{"compound": "YGaN₂", "space_group": "P4̄m2, No. 115", "method": "DFT (PBEsol)", "elastic tensor component C13 [GPa]": 119.0, "elastic tensor component C33 [GPa]": 171.3, "elastic tensor component C44 [GPa]": 26.51, "ν (Hill average)": 0.390, "longitudinal acoustic velocity (polycrystalline average) [km/s]": 5.797, "aggregate shear-wave velocity V_S [km/s]": 2.465}
{"compound": "TiSiC₂", "space_group": "P4̄m2, No. 115", "method": "DFT (PBEsol)", "elastic tensor component C13 [GPa]": 138.7, "elastic tensor component C33 [GPa]": 301.1, "elastic tensor component C44 [GPa]": 47.06, "ν (Hill average)": 0.364, "longitudinal acoustic velocity (polycrystalline average) [km/s]": 8.627, "aggregate shear-wave velocity V_S [km/s]": 3.993}
{"compound": "dilithium cyanamide", "space_group": "I4/mmm, No. 139", "system": "ε_[001] = -1%, uniaxial", "method": "DFT (PBEsol)", "elastic tensor component C13 [GPa]": 45.64, "elastic tensor component C33 [GPa]": 133.9, "elastic tensor component C44 [GPa]": 5.29, "strain energy per atom [meV per atom]": 0.389, "uniaxial stress (tension positive) [GPa]": -0.949, "ν (Hill average)": 0.376}
{"compound": "NbVCS", "space_group": "R3m, No. 160", "method": "r2SCAN meta-GGA", "elastic tensor component C13 [GPa]": 158.9, "elastic tensor component C33 [GPa]": 324.6, "elastic tensor component C44 [GPa]": 95.99, "Drude plasma energy ħω_p averaged over directions [eV]": 3.928, "in-plane Drude plasma frequency [eV]": 4.525, "ω_p ∥ c [eV]": 2.311}
{"compound": "AlMoN₂", "space_group": "P3m1, No. 156", "method": "DFT (PBEsol)", "elastic tensor component C13 [GPa]": 168.1, "elastic tensor component C33 [GPa]": 520.4, "elastic tensor component C44 [GPa]": 60.02, "Drude plasma energy ħω_p averaged over directions [eV]": 3.610, "in-plane Drude plasma frequency [eV]": 3.573, "ω_p ∥ c [eV]": 3.683}
{"compound": "LuScInN3", "space_group": "I4mm", "method": "DFT (PBEsol)", "elastic tensor component C13 [GPa]": 116.2, "elastic tensor component C33 [GPa]": 327.5, "elastic tensor component C44 [GPa]": 127.8, "ν (Hill average)": 0.227, "longitudinal acoustic velocity (polycrystalline average) [km/s]": 6.497, "aggregate shear-wave velocity V_S [km/s]": 3.862}
{"compound": "Ga₂AgTi", "space_group": "I4̄m2, No. 119", "method": "DFT (PBEsol)", "elastic tensor component C13 [GPa]": 80.75, "elastic tensor component C33 [GPa]": 157.6, "elastic tensor component C44 [GPa]": 39.91, "Drude plasma energy ħω_p averaged over directions [eV]": 4.846, "in-plane Drude plasma frequency [eV]": 4.355, "ω_p ∥ c [eV]": 5.702}
{"compound": "AlB2-type VB2", "space_group": "P6/mmm", "method": "DFT (PBEsol)", "elastic tensor component C13 [GPa]": 133.7, "elastic tensor component C33 [GPa]": 514.1, "elastic tensor component C44 [GPa]": 242.5, "ν (Hill average)": 0.168, "longitudinal acoustic velocity (polycrystalline average) [km/s]": 11.07, "aggregate shear-wave velocity V_S [km/s]": 6.995}
{"compound": "TiWGe2", "space_group": "P4mm", "method": "DFT (PBEsol)", "elastic tensor component C13 [GPa]": 118.6, "elastic tensor component C33 [GPa]": 345.7, "elastic tensor component C44 [GPa]": 81.80, "Drude plasma energy ħω_p averaged over directions [eV]": 5.067, "in-plane Drude plasma frequency [eV]": 5.786, "ω_p ∥ c [eV]": 3.171}
{"compound": "HfMoSi", "space_group": "P3m1", "method": "r2SCAN meta-GGA", "elastic tensor component C13 [GPa]": 128.7, "elastic tensor component C33 [GPa]": 247.5, "elastic tensor component C44 [GPa]": 77.63, "ν (Hill average)": 0.372, "longitudinal acoustic velocity (polycrystalline average) [km/s]": 4.689, "aggregate shear-wave velocity V_S [km/s]": 2.120}
{"compound": "B₂NP", "space_group": "P4̄m2, No. 115", "system": "biaxially strained by -1% in the (001) plane", "method": "DFT (PBEsol)", "elastic tensor component C13 [GPa]": 131.9, "elastic tensor component C33 [GPa]": 501.0, "elastic tensor component C44 [GPa]": 247.3, "strain energy per atom [meV per atom]": 2.796, "mean in-plane stress σ_∥ (positive = tensile) [GPa]": -5.273, "ν (Hill average)": 0.162}
{"compound": "Cu₂Mg", "space_group": "P6/mmm, No. 191", "system": "constrained to the LaCu₂ lattice", "method": "r2SCAN meta-GGA", "elastic tensor component C13 [GPa]": 4.00, "elastic tensor component C33 [GPa]": 4.17, "elastic tensor component C44 [GPa]": 7.21, "Drude plasma energy ħω_p averaged over directions [eV]": 7.408, "in-plane Drude plasma frequency [eV]": 7.946, "ω_p ∥ c [eV]": 6.194}